We ran rev-vdW-DF2 on the reaction CH3C* → CH3* + C* on Si/Ti-terminated Ti5Si3(0001) (remark: not checked against measurements; the program warned about an electronic state; an adsorbed atom has sunk below the surface) and found that its Δ_rE for separately adsorbed species is -2.87 eV.
When Co (space group P6_3/mmc) (uniaxial tension along [0001] superimposed on a constant hydrostatic tensile stress of 2 GPa, other stress components relaxed, stress and strain relative to the hydrostatic state) is calculated with PBEsol, the minimum eigenvalue of the acoustic tensor at 7.5% tensile strain is 59.7 GPa and the minimum eigenvalue of the acoustic tensor at 10% tensile strain is 45.9 GPa.